clean rhodium (111) surface, ordered monolayer of the phosphonic acid C4H11O3P (R-PO(OH)2 → RPO3* + H2, R = butyl)
functional: r²SCAN+rVV10 on rev-vdW-DF2 geometries
remark: not checked against measurements; a small difference, which magnifies errors
ΔE_rxn per additional molecule for a coverage change from 3.22 to 4.02 nm⁻² (exothermic if negative): -1.1 eV
ΔE_rxn per additional molecule for a coverage change from 4.02 to 4.60 nm⁻² (exothermic if negative): -1.1 eV